FeB-type manganese monoboride in Pnma, No. 62 was studied in DFT-r2SCAN, where its bulk modulus B equals 272 GPa.

Within DFT-r2SCAN, Y6N5F in C2/m is found to have a bulk modulus B of 150 GPa.

Within DFT-r2SCAN, OsNbB in Pbam, No. 55 is found to have a bulk modulus B of 315 GPa.

Within DFT-r2SCAN, Fe3Mn13 in Amm2, No. 38 is found to have a bulk modulus B of 89 GPa.

Within r2SCAN+rVV10, Zr3WN6 in Cmc21 is found to have a bulk modulus B of 195 GPa.

Within DFT-r2SCAN, Be3CdSe4 in R3m, No. 160 is found to have a bulk modulus B of 68 GPa.

Within r2SCAN+D4, aluminum monotelluride (AlTe) in R3m, No. 160 is found to have a bulk modulus B of 23 GPa.

Y2IrGe in Amm2 was studied in DFT-r2SCAN, where its bulk modulus B equals 101 GPa.